inverse spinel zinc orthostannate in P4122, K_Sn by r²SCAN with HSE06 band edges + a polaron self-interaction correction (remark: an unsure finite-size correction; the host's gap may be too narrow; the carriers probably lie mostly on the host's atoms) -> triple acceptor level (3−/2−) above E_v 2.27 eV, triple acceptor level (3−/2−) below E_c 1.00 eV
an extra Y atom in amorphous silicon oxycarbide with 9% C and no H, mean over cells' lowest sites by HSE06 on r²SCAN geometries (remark: not checked against measurements; the glass is a bond-switching model) -> donor level (0/1+) above E_v 4.36 eV
Al3YN4 in Cm, As_Y, ordered alloy by DD-RSH-CAM (remark: a charge may not be stable) -> transition level (2−/0) above E_v 4.23 eV, transition level (2−/0) below E_c 0.03 eV
α-gallium(III) oxide in R-3c, Ag_i by r²SCAN with HSE06 band edges (remark: a lower state may be missing; less sure for a partly filled d or f shell; a charge may not be stable; an unsure finite-size correction; the carriers may be the host's own; the host's gap may be too narrow; the guest may have taken a host atom's site) -> transition level (4+/5+) above E_v 0.27 eV, transition level (4+/5+) below E_c 4.37 eV
magnesium aluminate spinel in Fd-3m, Pt_i by DD-RSH-CAM (remark: a lower state may be missing; spin-orbit coupling matters here, and is left out; less sure for a partly filled d or f shell; the host's gap may be too wide; this method missed its lab check) -> double donor level (1+/2+) above E_v 4.57 eV, double donor level (1+/2+) below E_c 4.66 eV, donor level (0/1+) above E_v 4.93 eV, donor level (0/1+) below E_c 4.30 eV, transition level (2−/0) above E_v 7.15 eV, transition level (2−/0) below E_c 2.08 eV
zinc blende boron phosphide, Li_B by DD-RSH-CAM -> donor level (0/1+) above E_v 0.37 eV, donor level (0/1+) below E_c 1.58 eV, acceptor level (1−/0) above E_v 0.63 eV, acceptor level (1−/0) below E_c 1.32 eV, double acceptor level (2−/1−) above E_v 1.21 eV, double acceptor level (2−/1−) below E_c 0.74 eV
Al2SbAs in P-4m2, Cl on As's site, an ordered alloy by r²SCAN+rVV10 with HSE06 band edges (remark: spin-orbit coupling matters here, and is left out) -> transition level (0/2+) above E_v 0.73 eV, transition level (0/2+) below E_c 0.60 eV
hexagonal lanthana in P-3m1, vanadium-on-La substitution, total magnetic moment 1 μB for q = +1 and 2 μB for q = 0 by r2SCAN (remark: this method missed its lab check) -> donor level (0/1+) above E_v 2.57 eV, donor level (0/1+) below E_c 1.65 eV
an extra Rh atom in amorphous Ta3N5, mean over cells' lowest sites by r2SCAN (remark: not checked against measurements; a learned potential made the glass; charge or spin leaves the guest in some cells; a charge between them is left out, as it didn't stay on the guest) -> transition level (1−/1+) above E_v 1.37 eV
rutile tin dioxide, Pt_Sn, total magnetic moment 1 μB for q = +1 and 0 μB for q = 0 by r2SCAN (remark: this method missed its lab check) -> donor level (0/1+) above E_v 0.34 eV, donor level (0/1+) below E_c 1.44 eV
diamond (carbon), Mg_C–V_C complex, total magnetic moment 2 μB for q = -2 and 1 μB for q = -3 by DD-r²SCAN (remark: an unsure charge correction) -> triple acceptor level (3−/2−) above E_v 4.35 eV, triple acceptor level (3−/2−) below E_c 1.24 eV
HfZrO4 in Pc, F on O's site next to Y on Hf's site, an ordered alloy, in its lowest form at each charge by HSE06 (remark: its two charges lie on unlike sites or axes; not checked against measurements) -> transition level (2−/0) above E_v 5.38 eV, pressure coefficient of the (0/-2) transition level relative to the valence band maximum 15 meV/GPa, d[E_C − ε(0/-2)]/dP -4 meV/GPa
c-indium(III) oxide, Zn_In–F_i complex, lowest-energy structure taken separately for each charge by DD-r²SCAN (remark: the pair may not be bound; not checked against measurements) -> double acceptor level (2−/1−) above E_v 2.27 eV, pressure coefficient of the (-1/-2) transition level relative to the valence band maximum 0 meV/GPa, d[E_C − ε(-1/-2)]/dP 36 meV/GPa
complex of F_S and an adjacent in-plane V_S in a free-standing 2H-phase WS2 monolayer by dielectric-dependent range-separated hybrid r²SCAN (remark: such values missed their lab check) -> donor level (0/1+) above E_v 1.24 eV, donor level (0/1+) below E_c 1.69 eV, vacuum-aligned ε(+1/0) -5.19 eV, acceptor level (1−/0) above E_v 2.27 eV, acceptor level (1−/0) below E_c 0.66 eV, vacuum-aligned ε(0/-1) -4.16 eV
alpha-Al2O3 in R-3c, interstitial Ni, net spin 0 μB at charge 0 and 1 μB at charge -1 by DD-r²SCAN (remark: one charge is never the lowest (negative U)) -> acceptor level (1−/0) above E_v 9.26 eV, acceptor level (1−/0) below E_c 0.88 eV
hafnium silicate (HfSiO4) in I41/amd, Cu_Si by G0W0 from r²SCAN + r²SCAN relaxation energies (remark: less sure for a partly filled d or f shell; an unsure finite-size correction; the host's gap may be too narrow; not converged with the cell's size; not checked against measurements) -> triple acceptor level (3−/2−) above E_v 6.47 eV
wurtzite gallium nitride in P63mc, Ca_Ga–Cd_Ga complex, lowest-energy structure taken separately for each charge by HSEsol (remark: the spin is unsure; not checked against measurements) -> acceptor level (1−/0) above E_v 0.38 eV, pressure coefficient of the (0/-1) transition level relative to the valence band maximum -1 meV/GPa, d[E_C − ε(0/-1)]/dP 38 meV/GPa
B3 aluminum arsenide, Mn_i by HSE06 (remark: a lower state may be missing; less sure for a partly filled d or f shell; this method missed its lab check) -> double donor level (1+/2+) above E_v 1.45 eV, double donor level (1+/2+) below E_c 0.64 eV, donor level (0/1+) above E_v 1.95 eV, donor level (0/1+) below E_c 0.14 eV
an adatom of Ca on free-standing monolayer 2H-WSe2 by HSE06 (remark: depends on the cell's size; such values missed their lab check) -> acceptor level (1−/0) above E_v 2.32 eV, acceptor level (1−/0) below E_c -0.25 eV, vacuum-aligned ε(0/-1) -3.15 eV
B-niobium(V) oxide in C2/c, Cr_i by r²SCAN with HSE06 band edges (remark: a lower state may be missing; less sure for a partly filled d or f shell; a charge may not be stable; the host's gap is unsure) -> triple donor level (2+/3+) above E_v 3.59 eV, triple donor level (2+/3+) below E_c 0.47 eV, double donor level (1+/2+) above E_v 3.62 eV, double donor level (1+/2+) below E_c 0.44 eV
Al7ScN8 in Cm, Pb_Al, ordered compound, not a random alloy, Wyckoff site 2a, 4 × N at d_avg = 1.91 Å by r²SCAN with HSE06 band edges (remark: spin-orbit coupling matters here, and is left out; a charge may not be stable; the host's gap may be too narrow; this method missed its lab check) -> double acceptor level (2−/1−) above E_v 5.23 eV, double acceptor level (2−/1−) below E_c 0.11 eV
zinc blende boron arsenide, Ni_B, total magnetic moment 2 μB for q = -1 and 1 μB for q = -2 by r2SCAN (remark: this method missed its lab check) -> double acceptor level (2−/1−) above E_v 1.37 eV, double acceptor level (2−/1−) below E_c 0.00 eV
B3 aluminum antimonide, Nb_Al by r²SCAN+rVV10 with HSE06 band edges (remark: spin-orbit coupling matters here, and is left out; less sure for a partly filled d or f shell; a charge may not be stable) -> double acceptor level (2−/1−) above E_v 1.69 eV, double acceptor level (2−/1−) below E_c 0.07 eV
zinc blende indium phosphide, Cu_In by DD-RSH-CAM (remark: less sure for a partly filled d or f shell; a charge may not be stable; this method missed its lab check) -> double acceptor level (2−/1−) above E_v 1.17 eV, double acceptor level (2−/1−) below E_c 0.28 eV